Simulation summary

When a 5-layer stack of WS2 in AbA CaC AbA BcB CaC stacking (stacking listed bottom to top, anions in uppercase) is calculated with rev-vdW-DF2 (remark: not checked against measurements), the valence band maximum relative to the vacuum above is -5.453 eV and the conduction band minimum relative to the vacuum above is -4.399 eV. When single-layer CuInP₂S₆ with the CuInP₂S₆ structure (ε_xx = ε_yy = +4%, relaxed from a polar configuration, dipole along +z) is calculated with r2SCAN+rVV10 (remark: not checked against measurements), the valence band maximum relative to the vacuum above (at K) is -6.156 eV and the conduction band minimum relative to the vacuum above (at Γ) is -4.523 eV.